GGA-PBE run on tetragonal HfN2Zr in P4/mmm finished: density = 10.34 g cm⁻³, mean nearest-neighbour distance = 2.286 Å, average distance from Hf to its 6 nearest neighbors = 2.286 Å, average distance from Zr to its 6 nearest neighbors = 2.286 Å
GGA-PBEsol run on cubic Ag3NbS4 in P-43m finished: density = 4.337 g cm⁻³, mean nearest-neighbour distance = 2.396 Å, lattice parameter a = 5.930 Å, average distance from Ag to its 4 nearest neighbors = 2.500 Å
r2SCAN meta-GGA run on tetragonal BiMgO6Sb in P4_2nm finished: density = 6.960 g cm⁻³, mean nearest-neighbour distance = 2.011 Å, lattice parameter a = 4.757 Å, c-axis length = 9.510 Å, average distance from Bi to its 6 nearest neighbors = 2.104 Å, average distance from Sb to its 6 nearest neighbors = 1.992 Å
r2SCAN meta-GGA run on cubic Au4Cs3Rb in Im-3m finished: density = 6.925 g cm⁻³, mean nearest-neighbour distance = 3.673 Å, lattice parameter a = 8.481 Å, average distance from Cs to its 8 nearest neighbors = 3.673 Å, average distance from Rb to its 8 nearest neighbors = 3.673 Å
GGA-PBEsol run on monoclinic CdMgO4Zn2 in Pm finished: density = 5.346 g cm⁻³, mean nearest-neighbour distance = 1.992 Å, lattice parameter a = 5.356 Å, lattice constant b = 3.315 Å, c-axis length = 5.799 Å, lattice parameter β (conventional cell) = 90.63 deg
GGA-PBE run on monoclinic Al2BGaIn4Sb8 in Cm finished: density = 5.153 g cm⁻³, mean nearest-neighbour distance = 2.623 Å, lattice parameter a = 15.46 Å, lattice constant b = 8.925 Å, c-axis length = 8.955 Å, lattice parameter β (conventional cell) = 125.1 deg
r2SCAN meta-GGA run on monoclinic CdHg3Pb2Se2Te4 in Cm finished: density = 7.347 g cm⁻³, mean nearest-neighbour distance = 2.779 Å, lattice parameter a = 16.90 Å, lattice constant b = 4.530 Å, c-axis length = 11.05 Å, lattice parameter β (conventional cell) = 106.1 deg
GGA-PBE run on rhombohedral AgCu3O2 in R-3m finished: density = 6.205 g cm⁻³, mean nearest-neighbour distance = 1.918 Å, average distance from Cu to its 2 nearest neighbors = 1.849 Å